Simulation summary

r2SCAN run on InAu2Hf (P4/mmm) finished: calculated bandgap = 0.00 eV
LDA run on ZnAg2F4 (I-4) finished: E_form = -1.38 eV atom⁻¹
HSE06 run on C54 TiSi2 (Fddd), +2.4% uniaxial strain along [100], other dimensions held (remark: without LO-TO splitting) finished: highest-frequency Γ mode without LO–TO splitting = 437 cm^-1
HSE06 run on NbHfSi2C4 (P3m1), -2.25% biaxial strain in the (0001) plane finished: softest optical mode frequency at q = 0 (negative if unstable) = 28.66 cm^-1